According to r2SCAN, CaGaGe (space group P6_3/mmc) has a 300 K resistivity of 8-nm-wide square nanowires calculated with the r²SCAN functional of 99.9 μΩ cm.